## Ag16Hg8Sn7VSe8S24 (Cm)
HSE06 hybrid DFT results
computed band gap: 1.06 eV